Calculated properties

TiNi2Pt (P4/mmm); rSCAN (remark: doubtful: the average over energy may be far from the value at the Fermi level itself, and can even change the other way); D(E) averaged from about 0.2 eV below to about 0.2 eV above E$_{F}$: 0.313 states/eV per atom